We ran r²SCAN + spin-orbit coupling on C6H10N4O4 [P-1] and found that its valence spin splitting is 0.00 meV, its valence spin splitting coefficient α is 0.00 eV Å, its conduction spin splitting is 0.00 meV and its conduction spin splitting coefficient α is 0.00 eV Å. When Zr2Ni2Ge (zirconium nickel germanide) [C2/c] is calculated with DFT (r2SCAN), the field gradient Vzz (Zr) is -2.28 ×10²¹ V/m², the field gradient's asymmetry (Zr) is 0.72, the quadrupole coupling size (Zr) is 9.71 MHz, the highest NQR line (Zr) is 2.69 MHz, the field gradient Vzz (Ni) is -2.57 ×10²¹ V/m² and the field gradient's asymmetry (Ni) is 0.28.